Simulation summary

formula  space group  case  method  ionisation energy [eV]
ZnCdO2  No. 123  (110) surface plane, 9.0 Å thick film  r2SCAN  4.68